Calculated properties

| Formula | Functional | Remark | Result |
|---|---|---|---|
| individual Hf atom on an uncovered AlN(10-10) substrate | r²SCAN+rVV10 | - | shortest distance to an N atom at the transition state of the lowest-barrier hop 1.92 Å; saddle-point height over the outermost atom of the clean surface, lowest-energy hopping path 1.79 Å; Bader charge at the saddle point for the most favorable hop 0.65 e; abs(ms) of the adatom from Hirshfeld partitioning, saddle point of the lowest-barrier hop 0.69 μB |
| lone Pb adatom on TiN(111) with a complete NH adlayer where the next N atoms would sit | r²SCAN+rVV10 | an idealized termination | shortest distance to an N atom at the transition state of the lowest-barrier hop 2.26 Å; saddle-point height over the outermost atom of the clean surface, lowest-energy hopping path 0.81 Å; Bader charge at the saddle point for the most favorable hop 0.79 e; abs(ms) of the adatom from Hirshfeld partitioning, saddle point of the lowest-barrier hop 0.35 μB |
| Ni/β-Si3N4(0001) (single adatom, clean surface) | r²SCAN+rVV10 | functionals disagree on its spin; the surface is metastable, as it has a lower form | shortest distance to an N atom at the transition state of the lowest-barrier hop 1.93 Å; saddle-point height over the outermost atom of the clean surface, lowest-energy hopping path 0.38 Å; Bader charge at the saddle point for the most favorable hop 0.67 e; abs(ms) of the adatom from Hirshfeld partitioning, saddle point of the lowest-barrier hop 1.00 μB |
| single-atom Cl on monolayer h-BN | r²SCAN+rVV10 | - | distance to the closest N atom at the energetically most favorable site 2.54 Å; height above the topmost atom of the clean surface at the most stable adsorption site 2.57 Å; Bader charge at the most stable site -0.30 e; abs(μ_spin) on the adatom (Hirshfeld, lowest site) 0.64 μB |